Computed values

1. hydroxylated (1̄11) face of monoclinic-phase HfO₂ bearing 2.3 terminal and 2.3 bridging OH groups per square nanometer, C atom (in C8H19N2OW; bonded to N and 3 C; one of 2 alike) of the adsorbed product of the step O-W(NtBu)2(NMe2)* + H2O → O-W(NtBu)2(OH)* + HNMe2 (earlier: W(NtBu)2(NMe2)2 binds at O-H and loses NMe2 as HNMe2), areal coverage of 0.76 per square nanometer: r2SCAN+rVV10 (remark: the product may have lower forms) bond distance R(C–N) 1.49 angstrom, length of the C–C bond 1.53 angstrom, vertical position with respect to the top non-H surface atom prior to adsorption 1.9 angstrom
2. amorphous InGaZnO_x (In/Ga/Zn molar ratio 2/3/1), In atom (with a share of the trapped electrons; neighbours O at 2.12, 2.15, 2.23 and 2.42 Å; nearest metal In at 2.95 Å; 1.82 Å from the defect) at an O vacancy with one H 3.4 Å away (charge -1; as H on metal; the missing O was bonded to 2 In, 1 Ga and 1 Zn; the metals nearest to the vacant site are In at 1.5 Å, In at 1.8 Å, In at 2.6 Å, In at 2.8 Å and Ga at 3.4 Å): HSE06 on r2SCAN geometries (remark: such values missed their lab check, which had only other elements; a learned potential made the glass; metals trap two of the electrons, and in HSE06 such forms are almost never as stable as charge +1) ¹¹⁵In quadrupolar coupling constant C_Q 246 MHz, ηQ 0.62
3. aqueous cleavage of the Hf-O bond of Hf(OH)3-OAl(OH)2(H2O) (a cluster model of doped or mixed HfO2) by F⁻, extra explicit waters: 3, etchant: 1 M, path: new group binds to the metal first: PBE0-D3(BJ)/SMD//B3LYP-D4 (remark: this method missed its lab check; includes the metal's uptake of water; the metal may hold too few waters; forms with a further bridge, which can be much lower, were left out) ΔG‡(TS2) with respect to the separated reactants for Hf–O bond scission at 25 °C -31.8 kJ mol⁻¹
4. unsupported 6-cation-layer slab model of the rutile (P42/mnm) GeO₂ (101) surface, each face: 2 O sites substituted by 2 F per site, 2×1 cell, 46 Å²: r2SCAN+rVV10 (remark: not checked against measurements) mean interplanar spacing of cation planes 1 and 2 over both film surfaces, indexed from each surface inwards 2.378 angstrom, mean interplanar spacing of cation planes 2 and 3 over both film surfaces, indexed from each surface inwards 2.414 angstrom, mean interplanar spacing of cation planes 3 and 4 over both film surfaces, indexed from each surface inwards 2.405 angstrom
5. Ge, fluorine-vacancy pair (Fᵢ–V_Ge), at the measured lattice, charge 0, spin 1/2, about Cs symmetry, nucleus: Ge with 4 Ge at 2.45 Å, 6.15 Å from the atom with the most spin: r2SCAN on HSE06 geometries (remark: sensitive to the k-mesh) spin density integrated over the atom's Voronoi cell 0.025 electrons
6. bare (100) face of TiN, Si atom (in SiH3; bonded to 3 H, and to 2 Ti of the surface) of the adsorbed product of the step Si2H6 → SiH3* + SiH3*, areal coverage of 0.86 per square nanometer: PBEsol ΔSCF on r2SCAN+rVV10 geometries (remark: its lab check passed, but had no case like this; the product may have lower forms) Si 2p3/2 binding energy (referenced to the Fermi level, calibrated to one measured line) 99.94 eV
7. amorphous InGaZnO_x (In/Ga/Zn molar ratio 4/2/3), hydroxyl's O at interstitial H (charge +1): r2SCAN with half a core hole (remark: such values missed their lab check; a learned potential made the glass; some sites aren't minima in HSE06; some sites include a lasting rearrangement of the glass) average defect-induced shift in the oxygen K-edge absorption onset over the 6 sites with 2 In and 1 Zn bonded neighbours, each referenced to the same atom without the defect 1.88 eV, averaged shift in the absorption threshold energy of the O K edge relative to the same atom without the defect, 4 sites bonded to 3 In 2.26 eV, average shift in the center of gravity of the O K-edge absorption spectrum relative to the same atom without the defect (24 sites) 1.38 eV, minimum signed shift among 24 sites of the O K-edge NEXAFS centroid from that of the same atom in the defect-free cell 0.97 eV, shift in the centre of gravity of the O K-edge absorption with respect to the same atom in the absence of the defect, maximum across 24 sites 1.90 eV
8. reaction Ni(tmeda)(CH3)Cl* + H* → Ni(tmeda)Cl* + CH4* on Al-terminated Ni2Al3(10-11), tmeda: tetramethylethylenediamine: optB88-vdW//rev-vdW-DF2 (remark: this method puts whole depositions too far uphill; a bond is so stretched that an adsorbate may be little more than its pieces) reaction energy with each species adsorbed separately -0.30 eV
9. a single Zr adatom on Nb(110): r2SCAN+rVV10 shortest distance to an Nb atom at the transition state of the lowest-barrier hop 2.61 angstrom, elevation above the unadsorbed surface's outermost atom at the activated state of the easiest hop 2.02 angstrom, q_Bader at the saddle point of the easiest hop 0.44 e, absolute Hirshfeld spin moment of the adatom at the saddle point of the easiest hop 0.79 μ_B
10. aqueous cleavage of the Si-O bond of Si(OH)3-OH by water (helped by F⁻), 3 additional explicit water molecules, 1 M etchant, associative mechanism: DLPNO-CCSD(T)/CBS//B3LYP-D4 plus ωB97M-V/SMD solvation (remark: this method missed its lab check; the change with temperature is unreliable) log10 k (Eyring, per bond, k in s⁻¹, 80 °C, 1 M etchant) -2.4
11. amorphous In-Ga mixed oxide with a molar In-to-Ga ratio of 3:1, O atom (bonded to 2 In and 1 Ga at 1.90 to 2.18 Å) (the lower in coupling of 2 such), quenched structure 8, no defects: HSE06 on r2SCAN geometries (remark: such values missed their lab check; a learned potential made the glass; the sign means little, as η is near 1) ¹⁷O quadrupolar coupling constant C_Q 3.15 MHz
12. the aqueous conversion of [Mn(HNO3)(OH)(H2O)4]²⁺ (octahedral, quintet, ligand bound by 1 O, protonated at O) to [Mn(NO3)(H2O)4]²⁺ (octahedral, quintet, ligand bound by 2 O), balanced by liquid water; ligand, in any protonation state: nitrate: PBE0-D3(BJ)/SMD//B3LYP-D4 with no outer waters (remark: not checked against measurements) ΔG° at 25 °C 11.2 kJ mol⁻¹
13. Al-for-Si substitution in the near-interface region of SiO₂ on polar-oriented 4H-SiC, 3.2 Å from interface 1 toward the 4H-SiC bulk, Si face (0001) of 4H-SiC in contact with SiO₂, C-coordinated site, CN = 4: HSE06 (remark: one site in one model) net spin magnetic moment in charge state -1 0.00 μ_B, Al–C bond length, the shortest bond of the Al atom, in charge state -1 1.979 angstrom, IAO charge of the Al atom, charge state -1 0.78 e
14. metal-insulator-metal stack of amorphous HfO₂ and amorphous SiO₂ with TiN(001) electrodes (oxygen excess of 1.7 nm⁻²), Ti atom (bonded to 5 N at 2.07 to 2.12 Å and 1 O at 2.08 Å; bonded to the added O; 2.2 Å into the electrode from the electrode's outer plane against the amorphous HfO2) at O on N's site (in the electrode's outer plane against the amorphous HfO2) in a stack: r2SCAN (remark: one small model of the interface; the stack has a lower, rebuilt form) ground-state QTAIM charge of Ti 1.85 e
15. Ga1 P1, tungsten atom occupying a gallium lattice site (W_Ga), charge +1, spin 1, about Td symmetry, nucleus: P with 4 Ga at 2.35 to 2.37 Å, 4.54 Å from the atom with the most spin, mean of 12 alike: HSE06 (remark: the isotropic part lacks core polarization) isotropic component of the phosphorus-31 hyperfine tensor 1.63 MHz, anisotropic part of the ³¹P hyperfine tensor, (A∥ − a_iso)/2 -0.46 MHz
16. freestanding (1̄11)-oriented monoclinic Hf₀.₅Zr₀.₅O₂ (P21/c) thin film with a thickness of 6 cation layers, Hf and Zr in alternate planes, with 2 H2O taken up on each face, doped with 2 N for O and 1 O vacancy per 44 Å² cell, dopants in the second cation layer at the face with the higher vacuum level before doping: PBEsol on r2SCAN+rVV10 geometries (remark: not checked against measurements; sensitive to the arrangement of H) doping-induced shift in the vacuum-level offset (high-E_vac side minus low-E_vac side, as assigned before doping) 0.19 eV
17. Ru(0001), with a quarter layer of O in hcp hollows (2×2), band of the antisymmetric deformation of CH3 bonded to In (mixed with the antisymmetric deformation of CH3 bonded to Ru; 4 modes per cell) at the reacting site after the step InMe3 → InMe2* + Me*, 1.0 nm² cell: rev-vdW-DF2 (remark: such values missed their lab check in r2SCAN+rVV10; the product may have lower forms) mean harmonic wavenumber weighted by IR intensity 1392 cm-1
18. product complex of the gas-phase ligand exchange Ti(CH3CH(CH3)O)4 + Si2H6 → TiH(CH3CH(CH3)O)3 + CH3CH(CH3)OSiH2SiH3, multiplicity: singlet: ωB97X-D3(BJ) entropy relative to the separated reactants at 298 K and 1 bar -185.1 J/(mol K), Hirshfeld group charge Q of the atoms originating from the first reactant 0.06 e
19. reaction Si₃H₈* + I* → SiH₃SiH₂SiH₂* + HI* on Si-terminated TaSi₂(101̄2) precovered with 6.5 I per nm², surface cell area 1.53 nm²: RPBE//rev-vdW-DF2 (remark: the surface itself rearranges; an adsorbed state may be short-lived; it may split as it lands; the barrier may be too high, as the path starts above the reactants' lowest state; the layer rearranges into a higher form than its reference, and a lower one may exist; the search may have missed a lower arrangement of the layer; a lower path, on which other bonds change too, may exist) ΔE‡ from the separately adsorbed reactants 3.02 eV
20. oxygen interstitial in melt-quenched amorphous InGaZnO₄ (3 K/ps), at a site where it rests at charge 0 as a peroxide ion, with O bonded to Ga at 2.01 Å, In at 2.19 Å, In at 2.30 Å, and O bonded to Zn at 1.96 Å, In at 2.42 Å: HISS (remark: a learned potential made the glass; not checked against measurements, and a related check on crystals missed; a single hole may be bound too weakly; one site in one model) effective U of the defect -0.55 eV
21. fragmentation of surface-bound Ir(CH₂CHCH₂)(CO)₃ into surface-bound Ir(CH₂CHCH₂)(CO)₂ and CO on the (111) face of iridium initially covered by 5.6 CO/nm², surface cell area 1.61 nm²: RPBE//rev-vdW-DF2 (remark: a bond is so stretched that an adsorbate may be little more than its pieces; a ligand is bound by another atom than usual; an adsorbed state may be short-lived; the barrier may be far too high, as the path may not begin at the reactant's lowest pose) activation energy (Ea) relative to the adsorbed reactant state 1.12 eV
22. amorphous In-Ga-Zn oxide (In:Ga:Zn = 1:2:1), Ga atom (bonded to 4 O; 3.81 Å from the defect) at an O vacancy with two H 2.2 and 4.7 Å away (charge +2; as one H on metal and a hydroxyl; the missing O was bonded to 2 In, 1 Ga and 1 Zn; the metals nearest to the vacant site are Zn at 2.0 Å, Ga at 2.1 Å, In at 2.5 Å, In at 2.9 Å and Ga at 3.2 Å): HSE06 on r2SCAN geometries (remark: such values missed their lab check; a learned potential made the glass) ⁷¹Ga quadrupole coupling C_Q (eQV_zz/h) 15.9 MHz
23. bare Co(0001), reaction ZnEt2 → ZnEt* + Et* (dissociative adsorption), 0.84 nm² cell: r2SCAN+rVV10 (remark: this method missed its lab check on barriers; no saddle was found) Ea from the start of the path 0.00 eV
24. outward diffusion of H at the stepped Rh(211) surface, the most weakly bound atom of an adsorbed layer of 15.5 H atoms/nm² (11 per cell), with the others left on the surface, from its most stable site 2.15 to 4.3 Å deep to that up to 2.15 Å deep, no tunneling: RPBE + harmonic transition-state theory on rescaled rev-vdW-DF2 geometries and vibrations (remark: not checked against measurements) log₁₀(k/s⁻¹) at 200 °C 8.3, log₁₀(k/s⁻¹) at 300 °C 9.0, log₁₀(k/s⁻¹) at 400 °C 9.6